## Cu2InScO4 (P2/m)
MACE-MPA-0+D3(BJ) (machine-learned potential) results
bulk modulus B_0: 130 GPa

## erbium disilicide (ErSi2) (P6/mmm), ε_[0001] = +1%, uniaxial
PBEsol results
⟨ε_⊥⟩: -0.060 %

## tungsten triselenide (WSe3) (Imma)
PBEsol results
mass density: 7.772 g/cm³
⟨d_NN⟩: 2.468 Å
unit-cell parameter a: 7.014 Å
b lattice parameter: 8.705 Å
lattice parameter c: 5.890 Å
average of the 2 shortest interatomic distances from the Se site: 2.471 Å

## Tb3Co9Ga4 (Pm-3m)
PBE results
formation energy from the elements: -0.18 eV/atom

## Na3PAs2I2 (Fmm2)
PET-OMAD-S (machine-learned potential) results
remark: without LO-TO splitting
highest optical phonon frequency at Γ: 627 cm-1

## GaB4N5 (R3m)
GFN1-xTB (tight binding) results
m_e*: 2.87 m_e

## C11b niobium disilicide
vdW-DF-cx results
density of electronic states g(E) within roughly 0.2 eV on either side of the Fermi level: 0.317 states/eV per atom
average Fermi velocity: 6.642 10⁵ m/s

## P-copper tungsten sulfide, ε_biax = -3% in the (001) plane
LDA (VWN) results
calculated minimum vertical band gap: 1.562 eV

## lithium metal (Li) (P63/mmc)
PBE+D3(BJ) results
density of electronic states g(E) within roughly 0.2 eV on either side of the Fermi level: 0.472 states/eV per atom
average Fermi velocity: 7.596 10⁵ m/s

## Sn2Ge3SiN8 (C2), ε_biax = +3.6% in the (001) plane
PBE results
calculated band gap: 0.60 eV

## Mo2Fe (Fmmm)
PBE results
remark: doubtful
magnetization M: 0.69 μB per atom

## CuAlCr2Se6 (R3)
PBE results
density of electronic states g(E) within roughly 0.2 eV on either side of the Fermi level: 0.549 states/eV per atom
spin polarisation of the electronic states near the Fermi level: 51.39 %
maximum local spin moment: 2.671 μB

## GeSb2Se4 (R-3m), +1.5% biaxial strain in the (0001) plane
PBEsol results
strain along the (0001) plane normal: -2.210 %

## CdCuO2 (P-4m2)
PBE results
wavenumber of the lowest-lying optical phonon at the Brillouin zone centre (negative if imaginary): 138.2 cm-1

## SnZrO3 (R3m), -0.5% biaxial strain in the (0001) plane
r2SCAN results
calculated minimum vertical band gap: 3.214 eV

## RuPt (P4/mmm), -0.8% biaxial strain in the (001) plane
PBEsol results
density of electronic states g(E) within roughly 0.2 eV on either side of the Fermi level: 1.321 states/eV per atom
average Fermi velocity: 4.905 10⁵ m/s
strain energy per atom: 2.763 meV per atom
average in-plane stress (σ_xx + σ_yy)/2 (tensile > 0): -3.892 GPa

## CaBi2Pb (P4/mmm), cell parameters taken from LaBi2Pb
PET-OMat-S (machine-learned potential) results
bulk modulus B_0: 37 GPa

## ZrSiC2 (P63mc), ε_[0001] = -2.25%, uniaxial
GW (G0W0@PBEsol) results
calculated band gap: 1.18 eV

## HfZrCl8 (P2), (100) in-plane biaxial strain of +2%, no out-of-plane cell relaxation
LDA results
remark: doubtful
directionally averaged hole effective mass (harmonic mean): 2.101 m_e

## C15 TiCo2
PBE results
remark: doubtful
spin polarisation of the electronic states near the Fermi level: -35.94 %

## Hg2GeSe4 (I-4), ε_biax = +1.5% in the (100) plane
HSE06@PBE results
calculated minimum vertical band gap: 1.141 eV
expt.: unstrained Hg2GeSe4 (low-temperature tetragonal, I-4): band gap = 1.17 eV

## indium oxychloride (InOCl), nanosheet, in-plane strain: +2.4%, biaxial
PBE results
remark: without LO-TO splitting
highest optical phonon frequency at Γ: 536 cm-1

## CrFeAl2Ge2 (P-4m2), +3% biaxial strain in the (100) plane
PBEsol results
calculated band gap: 0.00 eV

## Al3As2Sb (P2/m)
PET-MAD-S 1.6 (machine-learned potential) results
remark: without LO-TO splitting
highest optical phonon frequency at Γ: 310 cm-1

## TiTaNbRu3 (Amm2), ε_biax = -2.4% in the (010) plane
LDA results
calculated band gap: 0.00 eV

## Nb5C2N3 (R-3m)
PBE results
V/N: 11.0 Å³ per atom

## Sr2ZrHfO6 (I4/m), ε_biax = +3% in the (110) plane
PET-OMat-S (machine-learned potential) results
strain energy per atom: 25.77 meV per atom
average in-plane stress (σ_xx + σ_yy)/2 (tensile > 0): 9.281 GPa

## InAl7P5As3 (Cm)
r2SCAN results
remark: doubtful: it includes the strain energy of another functional's geometry
formation energy from the elements: -0.66 eV/atom

## GeSi2 (I-4m2)
MACE-MPA-0 (machine-learned potential) results
elastic stiffness coefficient c44: 57.43 GPa
ν_H: 0.260
empirical-model Hv: 6.753 GPa
longitudinal sound speed in the polycrystalline material: 6.414 km s⁻¹
v_t (polycrystal): 3.653 km s⁻¹
θ_D from elastic constants: 436.3 K

## LaLuAl2O6 (R32)
r2SCAN+D3(BJ)-ATM results
V/N: 10.4 Å³ per atom

## strontium cerate (SrCeO3) (P3m1), ε_biax = +1.6% in the (0001) plane
r2SCAN results
strain energy per atom: 5.276 meV per atom
average in-plane stress (σ_xx + σ_yy)/2 (tensile > 0): 3.581 GPa

## WMo3S8 (Pmm2)
LDA results
directionally averaged hole effective mass (harmonic mean): 0.754 m_e